DFT results

Within MGGAC, As_O (site 3 of 3) in monoclinic ScLi3B2O6 [P2_1/c] (substituted fraction x = 1/24) is found to have a calculated largest spacing between adjacent energy levels near the Fermi level of 2.448 eV and a calculated E_LUMO − E_HOMO of 1.233 eV.
Within SevenNet-0 (machine-learned potential), RuPt5 [Amm2] is found to have a heat of formation of 0.0 eV per atom.
The (100) surface of CdZnSe2 [Pmn21] (8.2 Å film) was studied in HSE06, where its average nearest-neighbor distance equals 2.465 angstrom, its separation of the film's two opposite outermost atomic planes equals 6.855 angstrom and its shortest nearest-neighbor distance equals 2.386 angstrom.
trigonal Al2Ta4CN [P-3m1] was studied in AM05, where its N(E) within ~0.4 eV of EF equals 0.308 states/eV per atom.
Within MACE-MPA-0 (machine-learned potential), Zn substituting for Co (site 1 of 4) in Sc3Co8Sn [P3m1] (1 in 24) is found to have a substitutional energy of 0.2 eV.
Se_P (site 1 of 3) in trigonal Al2B6N5P3 [P3m1] (dopant: Se, 16.7%) was studied in r2SCAN, where its net μ_spin per cell equals 0.976 Bohr magnetons and its maximum local spin moment equals 0.332 Bohr magnetons.
Au_Ag in cubic AgY2Mg [Fm-3m] (substituted fraction x = 1/8) was studied in HSE06, where its N(E) within ~0.4 eV of EF equals 0.686 states/eV per atom.
Within HSE06, C_O (4-fold site) in güggenite (Cu2MgO3) (substituted fraction x = 1/24) is found to have a substitutional energy of 6.1 eV.
triclinic AuSc3O6 [P-1] was studied in HSE06, where its calculated band gap Eg equals 3.6 eV.
Within r2SCAN, the (110) surface of orthorhombic CuPd2Pt [Cmcm] (film thickness 10.8 Å) is found to have a specific surface energy of 2.0 J/m^2.
Within HSE06, a two-dimensional structure of CdCl2-type CoCl2 [R-3m] (1-layer-thick film) is found to have an EA of 4.0 eV.
Within HSE06, the (010) surface of orthorhombic Mg2GeO4 [Pbam] (film thickness 13.5 Å) is found to have an average nearest-neighbor distance of 1.914 angstrom, a separation of the film's two opposite outermost atomic planes of 12.35 angstrom and a shortest nearest-neighbor distance of 1.819 angstrom.
Within HSE06+D3(BJ), S_I in orthorhombic Zr2IBr5 [Amm2] (substituted fraction x = 1/4) (remark: doubtful) is found to have a calculated largest spacing between adjacent energy levels near the Fermi level of 0.913 eV.
The (010) surface of Nb3Pd [Cmmm] (6.6 Å film) was studied in r2SCAN+SOC, where its electron work function equals 4.4 eV.
Within r2SCAN, neutral v_I in a sheet of Sc2S2BrI (relative to the pure elements, supercell of 36 atoms) is found to have an E_f of 2.7 eV.
The (11-20) surface of hexagonal InV4C2As [P-6m2] (film thickness 4.5 Å) was studied in HISS, where its electron work function equals 4.5 eV.
The (001) surface of monoclinic Pd4PtRh [C2/m] (film thickness 4.2 Å) was studied in r2SCAN, where its electron work function equals 5.3 eV.
Within SG4, S substituting for O in K2NbRuO6 [Fm-3m] (1 in 24) is found to have a N(E) within ~0.4 eV of EF of 0.481 states/eV per atom.
Within r2SCAN, tetragonal Pb2SSe [P4/nmm] is found to have an average volume per atom of 28 Å^3/atom.
orthorhombic Rh5RuY6 [Cmmm] was studied in SOGGA, where its N(E) within ~0.4 eV of EF equals 0.425 states/eV per atom.
orthorhombic Ag2Se [Pnma] was studied in PBEsol, where its a-axis lattice constant equals 6.998 angstrom, its lattice parameter b equals 4.819 angstrom, its cell parameter along the c axis equals 6.909 angstrom, its ρ equals 8.401 g/cm3, its average nearest-neighbor distance equals 2.683 angstrom and its shortest nearest-neighbor distance equals 2.650 angstrom. In the lab, Ag2Se (P212121) shows a density of 8.19 g/cm³.
Neutral v_Sb (next to 3 Sn) in monoclinic SnGaBaSb3 [P2_1/m] (relative to the pure elements, supercell of 24 atoms) was studied in PBEsol, where its E_f equals 1.0 eV.
In_Au (site 2 of 3) in orthorhombic SnGa3Au4Ba2 [C222] (substituted fraction x = 1/12) was studied in PBEsol, where its substitutional energy equals 0.4 eV.
Within PBEsol, Ga2AlPAs2 [Imm2] is found to have an average volume per atom of 22 Å^3/atom.
Co_Ni (site 2 of 3) in orthorhombic ZnNi4Y2As3 [C222] (substituted fraction x = 1/12) was studied in PBEsol, where its substitutional energy equals 0.3 eV.
cubic In2NiPd [Fm-3m] was studied in LDA, where its N(E) within ~0.2 eV of EF equals 0.399 states/eV per atom and its ⟨vF⟩ equals 8.742 10⁵ m/s.
A neutral Zn-on-Te antisite in ZnSb2Te [R3m] (28-atom cell, from the pure elements) was studied in vdW-DF2 (remark: doubtful: it includes the strain energy of another functional's geometry), where its E_f equals 2.2 eV.
Within r2SCAN, trigonal GaIn3As4 [P3m1] is found to have an average volume per atom of 27 Å^3/atom.
Within vdW-DF2, tetragonal RhMnTiHf [P4mm] is found to have a calculated band gap Eg of 0.0 eV.
Within HSE06, tetragonal LaMgSi2 [I4_1/amd] is found to have a N(E) within ~0.4 eV of EF of 0.193 states/eV per atom.
Within PBEsol, Sb_S (next to 1 Hg and 3 Zn) in trigonal Zn3HgCd2S6 [P3m1] (substituted fraction x = 1/18) (remark: doubtful: the moment doesn't fit the electron count, so bands are partly filled on this k-mesh) is found to have a net μ_spin per cell of 0.556 Bohr magnetons and a maximum local spin moment of 0.117 Bohr magnetons.
MgVO2 [I41/amd] was studied in HLE17, where its maximum local spin moment equals 2.688 Bohr magnetons.